With PBEsol, we obtain for AgRuAu2 [I-4m2] an isotropic aggregate VP of 3.943 km/s, a polycrystalline transverse sound velocity of 1.779 km/s and an elastic Debye temperature θD of 236.6 K.
With PET-MAD-S 1.6 (machine-learned potential), we obtain for Cu3GeN [Pm-3m] an isotropic aggregate VP of 4.470 km/s, a polycrystalline transverse sound velocity of 1.602 km/s and an elastic Debye temperature θD of 236.3 K.
With PBEsol, we obtain for Ti3MoSi2 [Cmmm] an isotropic aggregate VP of 6.858 km/s, a polycrystalline transverse sound velocity of 3.591 km/s and an elastic Debye temperature θD of 489.5 K.
With PBEsol, we obtain for Nb10GaGe [C2/m] an isotropic aggregate VP of 5.345 km/s, a polycrystalline transverse sound velocity of 2.427 km/s and an elastic Debye temperature θD of 316.7 K.
Calculations on InAl5As6 [C222] with PBEsol yield an isotropic aggregate VP of 5.387 km/s, a polycrystalline transverse sound velocity of 3.005 km/s and an elastic Debye temperature θD of 346.8 K.
With PET-OMat-S (machine-learned potential), we obtain for HfPdGe [F-43m] an isotropic aggregate VP of 4.421 km/s, a polycrystalline transverse sound velocity of 2.284 km/s and an elastic Debye temperature θD of 283.9 K.
With PBEsol, we obtain for TaW4Mo [Cmm2] an isotropic aggregate VP of 5.206 km/s, a polycrystalline transverse sound velocity of 2.781 km/s and an elastic Debye temperature θD of 367.8 K.
Calculations on HfIrCuAl [F-43m] with MACE-MPA-0 (machine-learned potential) yield an isotropic aggregate VP of 4.064 km/s, a polycrystalline transverse sound velocity of 1.272 km/s and an elastic Debye temperature θD of 172.9 K.